First-principles data

Formula  Space group  Case  Method  Remark  Result
FePtNi2  Cmmm  -  revPBE  doubtful: it includes the strain energy of another functional's geometry  ΔEf -0.08 eV atom⁻¹
LiBiO3  R-3  -  DFT-PBE  doubtful  hole effective mass mh* harmonically averaged over directions 3.772 mₑ
MgVO3  Cmcm  -  WC  -  net spin moment 0.20 Bohr magnetons per atom
ordered In0.75Al0.25N  Pm  (100)-plane biaxial strain: -0.75%  r²SCAN+D4  -  hole effective mass mh* harmonically averaged over directions 0.278 mₑ